First-principles data

Crystal & Symmetry & Method & Theoretical band gap [eV] \\
\hline
InGa5(OH)6F12 & P-3 & DFT-HSE06 & 5.39 \\
LaPSe4 & P21/m & HSE06+D3 & 1.86 \\
ordered Ge0.2Si0.8P & P4_2/m & DFT-r2SCAN & 0.91 \\
Zr3GeO8 & I-42m & DFT-HSE06 & 5.73 \\